First-principles data

Compound & Symmetry & Case & Theory & Strain along the (11-20) plane normal [%] \\
\hline
hexagonal close-packed metallic lithium & - & +3.6% (11-20) biaxial strain & DFT (PBEsol) & -2.439 \\
2H-carborundum & P6$_3$mc & +2% (11-20) biaxial strain & DFT (PBEsol) & -0.595 \\
MgCdSTe & R3m & -0.5% biaxial strain in the (11-20) plane & DFT (PBE) & 0.429 \\
Nb$_5$N$_6$ & P6$_3$/mcm & -1.5% (11-20) biaxial strain & DFT-LDA & 1.061 \\
ordered In$_{0.5}$Al$_{0.5}$P & P3m1 & -2% (11-20) biaxial strain & DFT (PBEsol) & 1.635 \\
silicon(IV) oxide (SiO$_2$) & P6$_3$22 & +1.5% (11-20) biaxial strain & DFT (PBE) & -0.193 \\
CeOTe & P3m1 & +0.8% (11-20) biaxial strain & DFT (PBE) & -0.577 \\
disodium peroxide (NaO) & P-62m & -1.6% (11-20) biaxial strain & DFT (PBE) & 0.889 \\